formula, symmetry, case, observed, functional, remark, electron effective mass [m_e]
Sn2TiSiO8, I-4m2, -, -, PBEsol, -, 0.43
trigonal MgZn₃O₄, P3m1, +1% strain applied along the [0001] axis, -, PBEsol, -, 0.20
tetragonal Pb₂F₂ClBr, P4mm, -1.5% strain applied along the [100] axis, -, r²SCAN, -, 0.46
trigonal Ca₃SnI₈, P3m1, -, -, vdW-DF-cx, -, 0.41
33R-carborundum, -, +1% strain applied along the [1-100] axis, "unstrained SiC (alpha, wurtzite, P63mc): electron mass = 0.6 m_e (300 K)", GFN1-xTB (tight binding), -, 0.58
rhombohedral ZnHfO₃, R3c, -2% equibiaxial strain in (11-20), -, PBE, -, 0.40
monoclinic AsAl₂BN₄, Cm, -, -, optB88-vdW, -, 1.14
germanium(II) selenide (GeSe), -, 2D sheet, -, rVV10, doubtful, 0.19
rhombohedral GeSi₇C₈, R3m, -, -, PBE, -, 0.30
NaHTeO4, P21/c, on the lattice of NaHSeO4, -, LAK, -, 0.50
rhombohedral Mg₂GeSiO₆, R3, -, -, r²SCAN, -, 0.43
tetragonal Ba₂ZrTiO₆, P4/mmm, P = 16 GPa, -, PBEsol, -, 0.54
cubic Hf₃TiO₈, Pm-3m, -, -, PBE, -, 1.62
WMoS3Se, P3m1, -, -, PBE+D3(BJ), -, 0.66
In2Al3P2As3, Imm2, on the lattice of Ga2Al3P2As3, -, revTPSS, -, 0.30
tetragonal BaCaTi₂O₆, P4/mmm, with the lattice vectors of BaSrTi₂O₆, -, WC, -, 0.56